With transition-state theory on ωB97M-V//r²SCAN+rVV10, we obtain for the reaction O-H* + WF6 → O-WF5* + HF at a full inhibitor layer of acetic acid (bound by AcOH + OH* → C2H3O2* + H2O; 3.4 per nm²) on amorphous SiO₂ with 4.1 OH/nm² (1.45 nm² supercell, gas pressure 10 Pa) (remark: not checked against measurements; one patch of a glass that a learned potential made; the slab has a lower form; with estimated vibrations) a common logarithm of the net per-site reaction rate in s⁻¹ at 250 °C, competition from other reactions ignored of -16.1, a common logarithm of the net per-site reaction rate in s⁻¹ at 400 °C, competition from other reactions ignored of -12.7 and a common logarithm of the net per-site reaction rate in s⁻¹ at 550 °C, competition from other reactions ignored of -10.6.